Task: estimate the HSE result for WPtNi (space group I4mm, no. 107).
Answer: electronic DOS in a window of about ±0.2 eV centered on the Fermi energy 0.556 states/eV per atom and Fermi-surface average of vF 6.549 10⁵ m/s